PET-OMat-S (machine-learned potential) predicts that Pr₂Zr₂O₅S₂ (space group #139) (+3% equibiaxial strain in (001)) has an E(ε) − E(0) of 18.59 meV atom⁻¹ and a half-trace of the in-plane stress tensor (compression negative) of 5.365 GPa.
PET-OMAD-S (machine-learned potential) gives AgZnIn₂ (space group #166) (-1.2% equibiaxial strain in (0001)) an E(ε) − E(0) of 1.369 meV atom⁻¹ and a half-trace of the in-plane stress tensor (compression negative) of -0.938 GPa.
PET-OMat-S (machine-learned potential) gives Cu3Au-type PtNi₃ (uniaxial strain ∥ [110]: +3%, transverse dimensions constant) an E(ε) − E(0) of 10.70 meV atom⁻¹ and a uniaxial stress σ (positive in tension) of 8.931 GPa.
r²SCAN+D3(BJ) predicts that BiNS2F6 (space group Cmmm) (+2.25% shear strain between [100] and [010]) has an E(ε) − E(0) of -0.130 meV atom⁻¹ and a shearing stress (τ) of -0.005 GPa.
LDA gives MgPbSnTe3 (space group P3m1) (+3% uniaxial strain along [0001], other dimensions held) an E(ε) − E(0) of 5.721 meV atom⁻¹ and a uniaxial stress σ (positive in tension) of 2.213 GPa.
MACE-MPA-0 (machine-learned potential) predicts that Pt₅InGe (space group #123) ((001) biaxial strain, ε∥ = +1.5%, ε⊥ = 0) has an E(ε) − E(0) of 9.343 meV atom⁻¹ and a half-trace of the in-plane stress tensor (compression negative) of 5.763 GPa.
EAM (force field) gives Pt₇Ni (space group #225) (uniaxial strain ∥ [111]: -3%, transverse dimensions constant) an E(ε) − E(0) of 17.66 meV atom⁻¹ and a uniaxial stress σ (positive in tension) of -13.28 GPa.
PET-OMat-S (machine-learned potential) gives Nb5MoCo4 (space group P4/mmm) (-1.5% biaxial strain in the (001) plane) (remark: doubtful: it relaxed to a cell whose proportions differ from the given one's by over 8%) an E(ε) − E(0) of 4.494 meV atom⁻¹ and a half-trace of the in-plane stress tensor (compression negative) of -3.175 GPa.